harmonic transition-state theory on RPBE//rev-vdW-DF2 gives the decomposition of adsorbed CH2CH to adsorbed C2H2 and adsorbed H on silicon-terminated TiSi(210) (indexed with b < c < a) a log10 of the forward rate constant in s⁻¹ at 200 °C of 4.4, a log10 of the forward rate constant in s⁻¹ at 300 °C of 5.9, a log10 of the forward rate constant in s⁻¹ at 400 °C of 6.9 and a log10 of the site-normalized backward rate constant in s⁻¹ at unit coverages, 300 °C of 7.1.
B3LYP-D4/C-PCM gives the first transition state in the aqueous cleavage of the Si-O bond of Si(CH2Cl)(OH)2-OSiH3 (a cluster model of a low-k film or a silane's monolayer) by HF with H3O⁺ (3 further explicit waters, etchant at 1 mol/L, its parts already together, associative path; at this point: Si-F forms and 3 H transfers) a Si–O(leaving group) distance of 1.630 Å, a modulus of the imaginary frequency ωi of 165 1/cm, a r(Si–F, forming) of 2.202 Å and an entering group–reaction centre–leaving group angle of 84 °.
PBEsol + Landauer transport predicts that Ti at the Σ3 (110) twist grain boundary in bcc Mo (substituting for Mo, 4.75 solute atoms per nm²) (remark: the same calculation in r2SCAN missed its lab check on pure metals' clean boundaries; the solute hardly binds there; the solute's site lies off the boundary plane; the solute changed the boundary's structure; may not be converged) has a solute-induced increase in specific grain boundary resistance of 0.228 fΩ m², an AR of 0.969 fΩ m², a ⟨R⟩, average electron reflection probability of 53.7 % and a Landauer conductance per unit area of 0.5544 ×10¹⁵ S/m².
PBE0-D3(BJ) predicts that the gas-phase reaction V(NtBu)(NMe2)3 → V(NtBu)H(NMe2)2 + MeN=CH2 (remark: not checked against measurements) has a one-step enthalpy of the transition state relative to the reactants at 298 K of 195.3 kJ/mol and a one-step entropy change on activation at 298 K and 1 bar of -16 J/(mol K).
r2SCAN predicts that Zn at the coincidence interface of Cu(111) with N-terminated WC-type TaN(0001) (one solute atom per 0.66 nm², matched at 4:3 surface cells, rotated by 30°, TaN strained by -0.6% and -0.6%) (remark: not checked against measurements; an idealized interface, with no sites tried inside the TaN; the fracture surfaces are metastable) has a ΔE_seg (free surface) for a solute moving from a bulk Cu substitutional site onto the TaN fracture surface, negative if bound of 0.14 eV.
r²SCAN+rVV10 gives a substrate-free HfO2 film 7 cation layers thick, cut parallel to the (101) plane of the monoclinic P21/c crystal (bare surfaces) (remark: not checked against measurements) an average metal–oxygen bond distance for surface O bonded to 2 cations of 1.98 Å, an average Bader charge on surface O atoms bonded to 2 cations of -1.26 e, an average metal–oxygen bond distance for surface O bonded to 3 cations of 2.11 Å, an average Bader charge on surface O atoms bonded to 3 cations of -1.32 e, an average metal–oxygen bond distance for surface O bonded to 4 cations of 2.17 Å and an average Bader charge on surface O atoms bonded to 4 cations of -1.36 e.
r²SCAN+rVV10 gives the reaction Si-O + H2O → Si-OH + H-O of one molecule with one Si-O bond in compacted amorphous SiO2 (local geometry of one site selected for a low transition state: Si–O 1.65 Å, Si–O–Si 123°, 4 O nearest neighbours at the attacked Si, 2 Si at the leaving O) (remark: not checked against measurements; the glass is a bond-switching model) a pre-reaction complex (PRC) formation energy from the free gas molecule and the empty glass host of -0.50 eV.
r²SCAN on HSE06 geometries gives Sb on Ga's site in InGaZnO4 in P2/m (Ga and Zn ordered in rows, charge +1, spin 1/2, about Cs symmetry, nucleus: Zn with 4 O at 1.95 to 2.03 Å, 3.25 Å from the atom with the most spin, mean of 2 alike) (remark: this charge is never the stable one) a ⁶⁷Zn electric quadrupole coupling e²qQ/h of 10.9 MHz and a Voronoi spin population of the atom of 0.012 electrons.
PBEsol + Boltzmann transport with a constant mean free path predicts that LiIrIn2 in Fm-3m (r2SCAN structure) (remark: the same calculation in r2SCAN missed its lab check) has an ordinary Hall coefficient for ωcτ ≪ 1 at 295 K (RH < 0 for electrons) of 0.699 ×10⁻¹⁰ m³/C.
r²SCAN+rVV10 predicts that adsorbed SiH3Cl on bare Ru(0001) (coverage 0.99 per nm², reacted: split into SiCl (on Ru) and 3 × H (on Ru), 3 Si-H bonds opened) has an adsorption energy contribution from nonlocal vdW correlation of -0.38 eV.
RPBE//rev-vdW-DF2 predicts that adsorbed cyclo-CH(CH3)CH2CH2CH2CH2 on the (111) surface of platinum (remark: the same calculation in rev-vdW-DF2 missed its lab check) has a binding energy to the surface (negative if bound) of 0.35 eV and a formation energy relative to CH4(g) and H2(g) of 5.21 eV.
r²SCAN-D4//ωB97X-D3(BJ) predicts that the gas-phase electron-impact dissociative ionization e + ZrCl3(NSi2H6) → ZrCl3⁺ + NSi2H6 + 2e (remark: not checked against measurements) has a thermochemical threshold Eth(0 K) of 12.21 eV.
ωB97M-V/SMD//B3LYP-D4 gives the fourth transition state in the aqueous cleavage of the Si-N bond of SiF3-NHSiH3 (a cluster model of silicon nitride) by water (helped by NH3) (3 further explicit waters, etchant at 1 mol/L, associative path; at this point: H transfer) a Wiberg bond order between the central Si and the leaving N of 0.43, an IAO partial charge of the central Si of 1.98 e and a leaving N atom charge (IAO) of -0.95 e.
transition-state theory on r²SCAN+rVV10 gives tricarbonyl(cycloheptatriene)molybdenum adsorbed on a full inhibitor layer of bis(dimethylamino)dimethylsilane (bound by SiMe2(NMe2)2 + H* → SiC4H12N* + C2H7N; 1.8 per nm²) on amorphous Al2O3 surface with an OH density of 7.2 nm⁻² (A = 1.11 nm², P = 10 Pa) (remark: not checked against measurements; one patch of a glass that a learned potential made; the slab has a lower form; with estimated vibrations) a log10 θ_mol,eq (fractional, non-reactive) at 250 °C of -8.4.
r²SCAN + Boltzmann transport predicts that cubic Laves phase Al2La in Fd-3m (remark: this method missed its lab check; the mean free path is too short for Boltzmann transport to be reliable) has a phonon-limited electrical resistivity at 295 K of 51.3 micro-ohm cm, a phonon-limited electrical resistivity at 373 K of 65.9 micro-ohm cm and a phonon-limited electrical resistivity at 673 K of 114 micro-ohm cm.
PBEsol gives the band of the C-H stretch of CH3 bonded to N (the 2nd highest in wavenumber of 3 such; 2 modes per cell) at the reacting site after the step N-H* + Hf(NEtMe)4 → N-Hf(NEtMe)3* + HNEtMe on AlN(10-10) passivated with one NH2 group on every outermost Al and one H atom on every outermost N (cell area 0.9 nm²) (remark: the product may have lower forms) an intensity-weighted harmonic frequency ΣI_iω_i/ΣI_i of 2887 1/cm.